DFT results

With transition-state theory on r2SCAN+rVV10, we obtain for tetrakis(dimethylamido)hafnium adsorbed on a full inhibitor layer of trimethoxy(phenyl)silane (bound by SiPh(OMe)3 + H* → SiC8H11O2* + CH4O; 2.5 per nm²) on amorphous HfO2 with 6.7 OH per nm² (1.19 nm² cell, gas at 10 Pa) (remark: not checked against measurements; one patch of a glass that a learned potential made; with estimated vibrations) a log10 of the equilibrium fractional coverage by the intact molecule at 250 °C, ignoring reactions of -7.8.
Calculations on H2 adsorbed on a full inhibitor layer of CF3COOH (bound by CF3COOH + NH2* → C2O2F3* + NH3; 3.4 per nm²) on amorphous Si3N4 with 4.3 NH2 and 4.3 NH per nm² (1.16 nm² cell, gas at 10 Pa) with transition-state theory on r2SCAN+rVV10 (remark: this method missed its lab check on layers' densities and losses; one patch of a glass that a learned potential made; the slab has a lower form) yield a log10 of the equilibrium fractional coverage by the intact molecule at 250 °C, ignoring reactions of -7.3.
With transition-state theory on rev-vdW-DF2//r2SCAN+rVV10, we obtain for MoCl5 adsorbed on a full inhibitor layer of phenylphosphonic acid (bound by PhPO3H2 + OH* → PC6H6O3* + H2O; 3.4 per nm²), less one molecule per cell, on non-crystalline SiO2 with 4.1 surface OH groups per square nanometer (at a gas pressure of 10 Pa, in a 1.45 nm² simulation cell) (remark: not checked against measurements; one patch of a glass that a learned potential made; the slab has a lower form; with estimated vibrations) a log10 of the equilibrium fractional coverage by the intact molecule at 400 °C, ignoring reactions of -2.0.
With transition-state theory on optB88-vdW//r2SCAN+rVV10, we obtain for MoCl5 adsorbed on a full inhibitor layer of methanethiol (bound by MeSH → CH3S* + ½ H2; 8.1 per nm²), less one molecule per cell, on bare tungsten(110) (at a gas pressure of 10 Pa, in a 1.48 nm² simulation cell) (remark: not checked against measurements; each molecule is taken to wait as the bound ion; the adsorbed precursor is ionized, so this holds only at about one per cell; the reference layer relaxed to a lower form; with estimated vibrations) a log10 of the equilibrium fractional coverage by the intact molecule at 400 °C, ignoring reactions of 0.0.
Calculations on MoOF4 adsorbed on a full inhibitor layer of acetylacetone (enol) (bound by Hacac → C5H7O2* + ½ H2; 3.3 per nm²), less one molecule per cell, on bare molybdenum(110) (at a gas pressure of 10 Pa, in a 1.54 nm² simulation cell) with transition-state theory on rev-vdW-DF2//r2SCAN+rVV10 (remark: not checked against measurements; its electronic state is in doubt; with estimated vibrations) yield a log10 of the equilibrium fractional coverage by the intact molecule at 400 °C, ignoring reactions of 0.0.
With transition-state theory on ωB97M-V//r2SCAN+rVV10, we obtain for Mo(CO)6 adsorbed on a full inhibitor layer of pivalic acid (bound by tBuCOOH + OH* → C5H9O2* + H2O; 3.6 per nm²) on amorphous Al2O3 with 7.2 OH per nm² (1.11 nm² cell, gas at 10 Pa) (remark: not checked against measurements; one patch of a glass that a learned potential made; the slab has a lower form; with estimated vibrations) a log10 of the equilibrium fractional coverage by the intact molecule at 250 °C, ignoring reactions of -9.4.
Calculations on bis(ethylcyclopentadienyl)ruthenium adsorbed on bare ruthenium(0001) (at a gas pressure of 10 Pa, in a 1.01 nm² simulation cell) with transition-state theory on rev-vdW-DF2//r2SCAN+rVV10 (remark: this method missed its lab check on desorption; crowded by its periodic images; the adsorbed molecule has a nearly broken bond) yield a log10 of the equilibrium fractional coverage by the intact molecule at 250 °C, ignoring reactions of 0.0.
With transition-state theory on optB88-vdW//r2SCAN+rVV10, we obtain for MoCl5 adsorbed on a full inhibitor layer of 1,2,4-triazole (bound by triazole → C2H2N3* + ½ H2; 5.6 per nm²), less one molecule per cell, on clean TiN(100) (at a gas pressure of 10 Pa, in a 1.78 nm² simulation cell) (remark: not checked against measurements; with estimated vibrations) a log10 of the equilibrium fractional coverage by the intact molecule at 400 °C, ignoring reactions of -4.2.
With transition-state theory on HSE06-D3(BJ)//r2SCAN+rVV10, we obtain for Mo(CO)6 adsorbed on non-crystalline TiO2 with 4.1 surface OH groups per square nanometer (at a gas pressure of 10 Pa, in a 1.46 nm² simulation cell) (remark: not checked against measurements; one patch of a glass that a learned potential made) a log10 of the equilibrium fractional coverage by the intact molecule at 250 °C, ignoring reactions of -4.8.